{"formula": "(100)-oriented La2Ir2Pt2P3 surface", "sg": "I-4m2", "case": "film 6.1 angstroms in thickness", "xc": "HSE06 hybrid DFT", "remark": "doubtful: it includes the strain energy of another functional's geometry", "surface energy per unit area [J/m²]": 1.64}